DFT results

| formula | symmetry | system | method | remark | ionization potential [eV] |
|---|---|---|---|---|---|
| Sb2STe2 | - | sheet | TASK | doubtful | 5.58 |
| lithium chloride | - | (110) thin film, about 12 Å thick | r2SCAN meta-GGA | - | 6.16 |
| CsLiCl₂ | P4/nmm | (100) facet, 12.1 Å film | HISS | - | 7.63 |
| copper cadmium germanium sulfide | I-42m | (100) facet, 8.2 Å film | SG4 | - | 5.52 |
| BaMgPF | P4/nmm | (101) facet, 7.8 Å film | vdW-DF-C09 | - | 4.05 |
| HfTiSSe₃ | - | nanosheet | r2SCAN+D3(BJ)-ATM | - | 5.71 |
| Tl2ZrF6 | P-3m1 | (10-10) surface, 10.5 Å film | r2SCAN meta-GGA | - | 7.51 |
| BaSr₃S₄ | P4/mmm | (110) facet, 6.1 Å film | HSE06 hybrid DFT | - | 4.88 |
| InGa₂N₂As | P3m1 | (11-20) facet, 7.1 Å film | optB88-vdW | - | 5.07 |
| CaHgI₂ | R-3m | (11-20) facet, 11.0 Å film | HSEsol | - | 6.10 |
| RbO₄Br | Pnma | (100) facet, 14.1 Å film | DFT (PBEsol) | - | 6.90 |
| RbCl₂ | I4/mmm | (100) facet, 6.7 Å film | r2SCAN+SOC | - | 5.37 |